Calculated properties

At the harmonic transition-state theory on RPBE//rev-vdW-DF2 level, loss of one H atom from adsorbed CH$_{3}$NCH to the surface, forming CH$_{2}$NCH* and H*, on Si-terminated TaSi$_{2}$(10$\bar{1}$2) shows a log10 of the forward rate constant in s⁻¹ at 200 °C of 0.3, a log10 of the forward rate constant in s⁻¹ at 300 °C of 2.5 and a log10 of the forward rate constant in s⁻¹ at 400 °C of 4.0.